[MACE-MPA-0 (machine-learned potential)] Fe5Ni (space group P-3m1): C11 = 179.8 GPa, C12 = 62.02 GPa, C13 = 37.19 GPa, C33 = 231.3 GPa, C44 = 25.63 GPa
[CHGNet 0.3.0 (machine-learned potential)] BaZnO2 (space group P3m1), at 0.5 GPa: C11 = -72.67 GPa, C12 = 195.3 GPa, C13 = 67.44 GPa, C33 = 119.5 GPa, C44 = -0.99 GPa
[PET-OMat-S (machine-learned potential)] Pt2MnSe3 (space group P-3m1): C11 = 96.73 GPa, C12 = 72.05 GPa, C13 = 58.80 GPa, C33 = 75.45 GPa, C44 = 30.35 GPa
[GGA-PBEsol] Ni (space group Im-3m) (remark: doubtful: the cell is unstable against strain in DFT): C11 = 169.8 GPa, C12 = 244.9 GPa, C44 = 173.0 GPa
[MACE-MPA-0 (machine-learned potential)] YGaN2 (space group R-3m): C11 = 244.2 GPa, C12 = 135.4 GPa, C13 = 78.01 GPa, C33 = 275.2 GPa, C44 = 48.46 GPa
[PET-OMat-S (machine-learned potential)] In2S2Te (space group I4/mmm) (remark: doubtful: it relaxed to a cell whose proportions differ from the given one's by over 8%): C11 = -22.60 GPa, C12 = 125.3 GPa, C13 = 50.37 GPa, C33 = 59.54 GPa, C44 = -16.77 GPa
[GFN1-xTB (tight binding)] Ag (space group Im-3m): C11 = 98.50 GPa, C12 = 114.9 GPa, C44 = 45.53 GPa
[PET-OMat-S (machine-learned potential)] Mn3Au3O8 (space group R32): C11 = 93.89 GPa, C12 = 125.7 GPa, C13 = 111.0 GPa, C33 = 125.2 GPa, C44 = -42.42 GPa
[SevenNet-l3i5 (machine-learned potential)] Sn4TaGe3 (space group P3m1): C11 = 53.91 GPa, C12 = 39.08 GPa, C13 = 50.28 GPa, C33 = 84.29 GPa, C44 = -1.01 GPa
[GGA-PBEsol] AgNaF2 (space group R-3m): C11 = 68.70 GPa, C12 = 44.25 GPa, C13 = 56.56 GPa, C33 = 104.5 GPa, C44 = -1.40 GPa
[LDA+U] Li2O (space group Pn-3m) (remark: doubtful: the cell is unstable against strain in DFT): C11 = 50.74 GPa, C12 = 62.14 GPa, C44 = 33.36 GPa
[PET-MAD-S 1.6 (machine-learned potential)] SrMgF4 (space group R-3m): C11 = 90.77 GPa, C12 = 94.51 GPa, C13 = 70.21 GPa, C33 = 151.2 GPa, C44 = 57.30 GPa
[PET-OMAD-S (machine-learned potential)] AgGa (space group Pm-3m): C11 = 63.21 GPa, C12 = 87.40 GPa, C44 = 3.73 GPa
[PET-OMat-S+D3(BJ) (machine-learned potential)] ZrSi5N8 (space group I-4): C11 = 36.27 GPa, C12 = 491.2 GPa, C13 = 180.3 GPa, C33 = 247.3 GPa, C44 = 114.8 GPa
[GGA-PBE] NbW3 (space group Pm-3m) (remark: doubtful: the cell is unstable against strain in DFT): C11 = -17.83 GPa, C12 = 381.7 GPa, C44 = -153.8 GPa
[PET-OMat-S (machine-learned potential)] InGaNAs (space group R3m): C11 = 45.90 GPa, C12 = 153.5 GPa, C13 = 78.84 GPa, C33 = 115.4 GPa, C44 = 42.83 GPa
[MACE-MPA-0 (machine-learned potential)] Pt2MnGa (space group Fm-3m) (remark: doubtful: the cell is unstable against strain in DFT): C11 = 147.0 GPa, C12 = 206.7 GPa, C44 = 65.56 GPa
[PET-OMAD-S (machine-learned potential)] Ba2CaReS6 (space group I4/m): C11 = 74.41 GPa, C12 = 44.52 GPa, C13 = 51.88 GPa, C33 = 88.93 GPa, C44 = 0.18 GPa
[DFT-LDA] cuprite-type Ag2O: C11 = 104.0 GPa, C12 = 103.4 GPa, C44 = -3.82 GPa
[SevenNet-l3i5 (machine-learned potential)] MgAgZnPb (space group F-43m): C11 = 46.28 GPa, C12 = 52.08 GPa, C44 = 1.63 GPa
[PET-OMAD-S (machine-learned potential)] Be3In (space group P-6m2) (remark: doubtful: the cell is unstable against strain in DFT): C11 = 92.61 GPa, C12 = 107.2 GPa, C13 = 51.12 GPa, C33 = 122.8 GPa, C44 = -47.81 GPa
[PET-OMAD-S (machine-learned potential)] LiIn2Ge2 (space group I41/amd): C11 = 45.89 GPa, C12 = 43.07 GPa, C13 = 17.54 GPa, C33 = 28.40 GPa, C44 = -4.51 GPa
[GGA-PBE] AuSbO2 (space group P4mm) (remark: doubtful: the cell is unstable against strain in DFT): C11 = -4.83 GPa, C12 = 187.5 GPa, C13 = 41.00 GPa, C33 = 57.73 GPa, C44 = -43.23 GPa
[PBE+D3(BJ)] SrO (space group P4/nmm) (remark: doubtful: the cell is unstable against strain in DFT): C11 = -33.75 GPa, C12 = 250.3 GPa, C13 = -13.63 GPa, C33 = 69.81 GPa, C44 = 4.49 GPa